First-principles data

Calculations on Cu2Pt2Ni5 (C2/m) with r2SCAN + spin-orbit coupling yield an orbital moments (spins along [−0.17 0 1], Pt) of 0.094 μB, an orbital moments (spins along [−0.17 0 1], Cu) of -0.005 μB, an orbital moments (spins along [0.93 0 1], Pt) of 0.100 μB and an orbital moments (spins along [0.93 0 1], Cu) of -0.003 μB. With r2SCAN + spin-orbit coupling, we obtain for MnBi2CaO6 (R3) an orbital moments (spins along [−0.50 1 0.08], Mn) of -0.022 μB and an orbital moments (spins along [1 0.94 −0.34], Mn) of -0.021 μB. With r2SCAN + spin-orbit coupling, we obtain for Ga2Pt2MnTi (P-3m1) an orbital moments (spins along c, Ti) of -0.023 μB, an orbital moments (spins along c, Mn) of 0.027 μB, an orbital moments (spins along c, Pt) of 0.017 μB, an orbital moments (spins along c, Ga) of -0.004 μB and an orbital moments (spins along a, Mn) of 0.012 μB. Calculations on RhRuMn2 (P4/mmm) with r2SCAN + spin-orbit coupling yield an orbital moments (spins along c, Mn) of 0.024 μB, an orbital moments (spins along c, Ru) of 0.078 μB, an orbital moments (spins along c, Rh) of 0.017 μB, an orbital moments (spins along a, Mn) of 0.025 μB, an orbital moments (spins along a, Ru) of 0.063 μB and an orbital moments (spins along a, Rh) of 0.009 μB. With r2SCAN + spin-orbit coupling, we obtain for CrRh4Ga3 (R-3m) an orbital moments (spins along [0.50 1 0.39], Cr) of 0.019 μB and an orbital moments (spins along [0.50 1 −0.08], Cr) of 0.021 μB. Calculations on FeZr2Si2 (Immm) with r2SCAN + spin-orbit coupling yield an orbital moments (spins along c, Fe) of 0.069 μB and an orbital moments (spins along [0.42 1 0], Fe) of 0.074 μB. With r2SCAN + spin-orbit coupling, we obtain for Pt5CrSb (P4/mmm) an orbital moments (spins along c, Cr) of 0.146 μB, an orbital moments (spins along c, Sb) of -0.003 μB, an orbital moments (spins along a, Cr) of 0.110 μB and an orbital moments (spins along a, Sb) of 0.001 μB. Calculations on Sc2FeGa (P4/mmm) with r2SCAN + spin-orbit coupling yield an orbital moments (spins along c, Fe) of 0.052 μB and an orbital moments (spins along a, Fe) of 0.058 μB.